DFT-PBEsol gives Ca3TaO6 in C2/m a ΔE_f of -2.88 eV per atom.
DFT-PBEsol gives Hf2Nb2Si3 in C2/m, no. 12 a ΔE_f of -0.47 eV per atom.
DFT-r2SCAN predicts that a sheet of Tl3Ga3Se4Te2 has a ΔE_f of -0.37 eV per atom.
DFT-r2SCAN gives ScAgO2 in P3m1, no. 156 a ΔE_f of -2.43 eV per atom.
optPBE-vdW predicts that RuRh2Al3 in P4/mmm has a ΔE_f of -0.96 eV per atom.
BLYP gives La4AlSiNO8 in P21/c (remark: doubtful: it includes the strain energy of another functional's geometry) a ΔE_f of -3.40 eV per atom.
DFT-r2SCAN predicts that MgScPt4Si2 in Amm2, no. 38 has a ΔE_f of -1.01 eV per atom.
mBEEF predicts that Fe5Hg in Cmmm, no. 65 (remark: doubtful: it includes the strain energy of another functional's geometry) has a ΔE_f of 0.16 eV per atom.
r2SCAN+D3(BJ) predicts that ReMoS2Se2 in R3m, no. 160 has a ΔE_f of -0.57 eV per atom.
PET-OMAD-S (machine-learned potential) gives In5P2Sb3 in Imm2 a ΔE_f of -0.10 eV per atom.
r2SCAN+SOC gives Ag3Bi2 in C2/m, no. 12 (remark: doubtful: it includes the strain energy of another functional's geometry) a ΔE_f of 0.17 eV per atom.
DFT-PBEsol gives lithium chromium oxide in C2/m, no. 12 a ΔE_f of -2.14 eV per atom.
DFT (LDA) gives Tl2MgH4 in I4/mmm a ΔE_f of 0.09 eV per atom.
DFT-r2SCAN gives Mg4Pd2GaAl in P-6m2 a ΔE_f of -0.51 eV per atom.
DFT-HSE06 gives Ti3GeO in Pm-3m, no. 221 (remark: doubtful) a ΔE_f of -1.28 eV per atom.
vdW-DF-cx predicts that LaAuZn2Si in Imm2, no. 44 (remark: doubtful: it includes the strain energy of another functional's geometry) has a ΔE_f of -0.55 eV per atom.
DFT-PBEsol predicts that Rh3CuAl4 in Pmmm, no. 47 has a ΔE_f of -0.87 eV per atom.
r2SCAN+rVV10 predicts that BaAl2B2O7 in Cmcm, no. 63 (remark: doubtful: it includes the strain energy of another functional's geometry) has a ΔE_f of -3.15 eV per atom.
DFT-r2SCAN gives LaIrGa5 in P4/mmm, no. 123 a ΔE_f of -0.60 eV per atom.
PET-OMAD-S (machine-learned potential) predicts that HfNbCSb in P-3m1, no. 164 has a ΔE_f of -0.68 eV per atom.
DFT-PBEsol predicts that TaPt6Sn in P4/mmm has a ΔE_f of -0.55 eV per atom.
DFT-HSE06 gives Sn2CdHgSe4 in P2/m, no. 10 (remark: doubtful: it includes the strain energy of another functional's geometry) a ΔE_f of -0.33 eV per atom.
DFT-HSE06 gives Na2PbI4 in Imma, no. 74 (Imma order with 46% unlike pairs) a ΔE_f of -1.15 eV per atom.
BEEF-vdW gives Hf7NbC2N2 in Pmm2 a ΔE_f of -0.89 eV per atom.
DFT-r2SCAN gives TiNi5 in Cmmm a ΔE_f of -0.26 eV per atom.
DFT-PBEsol predicts that KAgCl3 in R-3c, no. 167 (started as R-3c) has a ΔE_f of -1.09 eV per atom.
DFT-r2SCAN gives PdNi12Ag3 in P4/mmm (remark: doubtful: it includes the strain energy of another functional's geometry) a ΔE_f of 0.21 eV per atom.
PET-OMat-S (machine-learned potential) predicts that La3Ru2Al3 in C2/m has a ΔE_f of -0.42 eV per atom.
DFT (LDA) gives Pt2Te in P63/mmc, no. 194 (remark: doubtful: it includes the strain energy of another functional's geometry) a ΔE_f of -0.15 eV per atom.
DFT (LDA) gives V2CrP6 in P6/mmm, no. 191 (remark: doubtful: it includes the strain energy of another functional's geometry) a ΔE_f of 0.20 eV per atom.
WC predicts that TiMnPd6 in P4/mmm, no. 123 (remark: doubtful: it includes the strain energy of another functional's geometry) has a ΔE_f of -0.43 eV per atom.
HSE06+D3(BJ) gives C12H16NiO2Te8 in P-1 a ΔE_f of 0.09 eV per atom.